DFT results

At the r²SCAN+rVV10+SOC level, monoclinic tungsten monoboride (No. 15) shows a mean density of states in a window of roughly ±0.4 eV centred on EF of 0.354 states/eV per atom. According to r2SCAN, an Ag_Si center in trigonal titanium disilicide (No. 153) (site fraction 1/18) has a mean density of states in a window of roughly ±0.4 eV centred on EF of 0.481 states/eV per atom. At the HISS level, tetragonal SrGa₆ (No. 123) shows a mean density of states in a window of roughly ±0.4 eV centred on EF of 0.240 states/eV per atom. According to PBEsol, an Ag_Pd center (12-fold site) in hexagonal SrPd₆Si₄ (No. 187) (site fraction 1/18) has a mean density of states in a window of roughly ±0.4 eV centred on EF of 0.395 states/eV per atom. At the PBEsol level, Mn substituting for Si in Ta2Si (I4/mcm) (1 in 8) shows a mean density of states in a window of roughly ±0.4 eV centred on EF of 0.620 states/eV per atom. According to r2SCAN, a neutral Mg vacancy in MgRuCo2C (P4/mmm) (30-atom cell) has a mean density of states in a window of roughly ±0.4 eV centred on EF of 0.603 states/eV per atom, a spin polarization ratio near the Fermi energy of -51.55 %, a M_tot per cell of 15.5 μ_B and a largest on-site spin moment of 1.489 μ_B. At the r2SCAN level, a neutral Bi vacancy in MgAu2Bi (P4/mmm) (32-atom cell) shows a mean density of states in a window of roughly ±0.4 eV centred on EF of 0.338 states/eV per atom. At the r2SCAN level, Pd15AuIn8 (Cm) shows a mean density of states in a window of roughly ±0.4 eV centred on EF of 0.350 states/eV per atom. According to OFR2, Bi3SeS3 (P21/m) has a mean density of states in a window of roughly ±0.4 eV centred on EF of 0.263 states/eV per atom. At the r²SCAN+D3(BJ)-ATM level, a Vac_Ru⁰ center (site 1 of 2) in orthorhombic Ca₂Ru₂O₇ (No. 74) (44-atom host supercell) shows a mean density of states in a window of roughly ±0.4 eV centred on EF of 0.332 states/eV per atom, a spin polarization ratio near the Fermi energy of 40.46 %, a M_tot per cell of 8.005 μ_B and a largest on-site spin moment of 1.690 μ_B. At the WC level, MgSnIn4S8 (R3m) shows a mean density of states in a window of roughly ±0.4 eV centred on EF of 0.187 states/eV per atom. At the r2SCAN level, Fe substituting for Ni in Ta2Rh5Ni (Pbam) (1 in 4) shows a mean density of states in a window of roughly ±0.4 eV centred on EF of 0.577 states/eV per atom, a spin polarization ratio near the Fermi energy of 3.97 % and a largest on-site spin moment of 2.870 μ_B. According to HSE06, orthorhombic Pt₂NiCu₅ (No. 47) has a mean density of states in a window of roughly ±0.4 eV centred on EF of 0.372 states/eV per atom. At the HSE06 level, trigonal Zr₂O (No. 164) shows a mean density of states in a window of roughly ±0.4 eV centred on EF of 0.243 states/eV per atom. At the r2SCAN level, a Hᵢ⁰ center in C15 HfMo₂ (24-atom host supercell) shows a mean density of states in a window of roughly ±0.4 eV centred on EF of 0.498 states/eV per atom. At the r2SCAN level, Sc2TiRh5B2 (P4/mbm) shows a mean density of states in a window of roughly ±0.4 eV centred on EF of 0.269 states/eV per atom.